Task: estimate the r²SCAN result for a Ge_Ga substituent at a Ga dangling-bond site with three N back-bonds near the Si$_3$N$_4$/polar-GaN interfaces (0.6 Å deep in GaN, interface 1, Ga-face (0001) GaN/Si$_3$N$_4$) (remark: one site in one model; not checked against measurements).
Answer: passivation reaction energy (negative if exothermic) exchanging atoms with Ge and α-Ga (Fermi level at mid-gap of GaN) 0.80 eV

Task: estimate the HISS result for a Ge_Ga substituent at a Ga dangling-bond site with three N back-bonds near the SiO$_2$/polar-Al$_{0.25}$Ga$_{0.75}$N interfaces (0.5 Å into Al$_{0.25}$Ga$_{0.75}$N from its metal-face (0001) plane, which forms interface 1 with SiO$_2$) (remark: one site in one model; the defect moves or rebonds away from this site; a hybrid's energy for a metal is a doubtful reference; not checked against measurements).
Answer: passivation reaction energy (negative if exothermic) exchanging atoms with Ge and α-Ga (Fermi level at mid-gap of Al0.25Ga0.75N) 1.08 eV